La2CaTe2 (P4/mbm, No. 127) was studied in r2SCAN+rVV10, where its electrons per atom (filled shells, La 5d) equals 2.5, its band centre from the Fermi level (filled shells, La 5d) equals -2.43 eV, its electrons per atom (filled shells, La 4f) equals 0.1, its band centre from the Fermi level (filled shells, La 4f) equals -2.17 eV, its electrons per atom (filled shells, Te 5s) equals 1.6 and its band centre from the Fermi level (filled shells, Te 5s) equals -12.46 eV. CuY6Sb2 (P-62m, No. 189) was studied in r2SCAN+rVV10, where its states at the Fermi level per eV per atom of its element (Y 4d) equals 0.79, its states at the Fermi level per eV per atom of its element (Cu 3d) equals 0.14, its states at the Fermi level per eV per atom of its element (Sb 5s) equals 0.014 and its states at the Fermi level per eV per atom of its element (Sb 5p) equals 0.11. Within r2SCAN, Ga4ScCa3 (P4/mmm, No. 123) is found to have a shear modulus of 29.5 GPa, a Young's modulus of 73.8 GPa, a Poisson ratio of 0.25, a density of 4.06 g/cm³, a hydrostatic bulk modulus of 49.4 GPa and a universal anisotropy index of 2.7. Within r2SCAN+rVV10, Sr3Rh2Pd2Sb4 (P-3m1) is found to have a resistivity times mean free path along worst axis of 744 ×10⁻¹⁶ Ω m². InZnY4O (Cmcm, No. 63) was studied in r2SCAN, where its interband ε2 (3 eV) equals 7.1 and its interband ε2 (5 eV) equals 4.7. Within r2SCAN, PuLi3S3 (R-3, No. 148) is found to have a hole mass (in the ab plane) of 14 m_e. Sn4Pd4Ca3 (I-43m, No. 217) was studied in r2SCAN, where its states at Fermi level with spin-orbit coupling equals 0.50 per eV per atom. Within r2SCAN, Ru6ScP4 (P-6m2, No. 187) is found to have a shear modulus of 110 GPa, a Young's modulus of 289 GPa, a Poisson ratio of 0.31, a density of 8.58 g/cm³, a hydrostatic bulk modulus of 255 GPa and a universal anisotropy index of 0.11. Within r2SCAN shifted to the HSE06 gap, Am2RaFr2O7 (I4/mmm, No. 139) is found to have a refractive index at 589 nm (across c) of 2.24 and a refractive index at 589 nm (along c) of 2.28. CuC6N2H4SCl (Ima2) was studied in HSE06, where its calculated band gap equals 1.7 eV. Cu6Zr2Y (P6/mmm, No. 191) was studied in r2SCAN, where its formation energy equals -0.1 eV per atom. Within r2SCAN, La6O5N (C2/m, No. 12) is found to have a shear modulus of 66.4 GPa, a Young's modulus of 171 GPa, a Poisson ratio of 0.29, a density of 7.42 g/cm³, a hydrostatic bulk modulus of 133 GPa and a universal anisotropy index of 0.34. Within r2SCAN, BiRaO3 (C2/m, No. 12) is found to have a volume of 17 Å³ per atom. Cu2As4S3Cl2 (P2_1/m, No. 11) was studied in r2SCAN+rVV10, where its mean electron effective mass equals 1.40 electron masses. Within r2SCAN+rVV10, La4Sb2O (I4/mmm, No. 139) is found to have an elastic constant (C11) of 141 GPa, an elastic constant (C12) of 50.3 GPa, an elastic constant (C13) of 43.9 GPa, an elastic constant (C33) of 90.6 GPa, an elastic constant (C44) of 23.5 GPa and an elastic constant (C66) of 43.4 GPa. Ga3Pt4PdSr2 (P-4m2, No. 115) was studied in r2SCAN, where its unscreened plasma energy of free electrons equals 3.33 eV, its least unscreened plasma energy over polarisations equals 3.12 eV, its lowest plasmon equals 13.00 eV, its plasmonic quality −ε1/ε2 at 633 nm equals 0.35, its sunlight absorbed by an opaque piece equals 39 % and its daylight through a 10 nm film equals 32 %. Within r2SCAN, Cd4Cs3F12 (Im-3m, No. 229) is found to have a unscreened plasma energy of free electrons of 1.79 eV, a lowest plasmon of 1.25 eV, a width of clear window above plasmon of 5.98 eV, a sunlight absorbed by an opaque piece of 82 %, a daylight through a 10 nm film of 99 % and a mean interband ε2 from 800 to 2500 nm of 0.30. AlAs (P4_2/mnm, No. 136) was studied in r2SCAN shifted to the HSE06 gap, where its calculated onset above band gap equals 0.87 eV, its onset of direct absorption at 10 per μm equals 3.37 eV, its direct absorption at 589 nm equals 0.00 per μm and its efficiency of an ideal solar cell 0.5 μm thick by direct absorption equals 4.7 %. ZrRb2As2 (Ibam, No. 72) was studied in r2SCAN+rVV10, where its hole mass (along c) equals 0.21 m_e, its hole mass (along b) equals 1.1 m_e and its hole mass (along a) equals 7.5 m_e. Pd12La2As7 (P-3, No. 147) was studied in r2SCAN, where its formation energy equals -0.7 eV per atom. Within r2SCAN, Zr3N2 (R-3c) is found to have a bulk modulus of 206 GPa. Within r2SCAN+U, NiMoO(PO4)2 (Pnma) is found to have a mean Bader charge (Ni) of 1.44 e, a mean Bader charge (Mo) of 2.96 e, a mean Bader charge (P) of 3.88 e and a mean Bader charge (O) of -1.35 e. Within r2SCAN, In9Zn4Sr11 (Cmmm, No. 65) is found to have a formation energy of -0.4 eV per atom. Within r2SCAN, PtTaTi2 (Ama2, No. 40) is found to have a formation energy of -0.6 eV per atom. Within r2SCAN, GaAl7O12 (R-3) is found to have an elastic constant (C11) of 487 GPa, an elastic constant (C12) of 167 GPa, an elastic constant (C13) of 123 GPa, an elastic constant (C33) of 485 GPa, an elastic constant (C44) of 139 GPa and an elastic constant (C14) of -21.7 GPa. Within HSE06, BaFe2H6 (P6/mmm) is found to have a calculated band gap of 0.0 eV. Zn6TiSc2 (P6/mmm, No. 191) was studied in r2SCAN, where its electrons per atom (filled shells, Sc 3d) equals 2.2, its band centre from the Fermi level (filled shells, Sc 3d) equals -1.78 eV, its electrons per atom (filled shells, Ti 3d) equals 3.2, its band centre from the Fermi level (filled shells, Ti 3d) equals -1.37 eV, its electrons per atom (filled shells, Zn 3d) equals 9.9 and its band centre from the Fermi level (filled shells, Zn 3d) equals -7.39 eV. Sc2Se3 (P-1, No. 2) was studied in r2SCAN with spin–orbit coupling, where its valence spin splitting equals 0.00 meV, its valence spin splitting coefficient α equals 0.00 eV Å, its conduction spin splitting equals 0.00 meV and its conduction spin splitting coefficient α equals 0.00 eV Å. Within r2SCAN, Au4AgLa2Si3 (P-4m2, No. 115) is found to have a mean Bader basin volume (La) of 21.7 Å³, a mean Bader basin volume (Ag) of 18.2 Å³, a mean Bader basin volume (Au) of 23.5 Å³ and a mean Bader basin volume (Si) of 16.0 Å³. C16H17BrClNO2 (P-1, No. 2) was studied in HSE06, where its calculated band gap equals 5.3 eV. SnTiCo2 (P6_3/mmc, No. 194) was studied in r2SCAN, where its interband ε2 (0.5 eV) equals 6.5, its interband ε2 (0.75 eV) equals 7.2, its interband ε2 (1 eV) equals 27, its interband ε2 (1.25 eV) equals 28, its interband ε2 (1.5 eV) equals 33 and its interband ε2 (2 eV) equals 26. Within r2SCAN, Sr2LaPd9 (P63/mmc) is found to have a reflectance (450 nm) of 53 %, a reflectance (550 nm) of 55 %, a reflectance (633 nm) of 56 % and a reflectance (650 nm) of 57 %.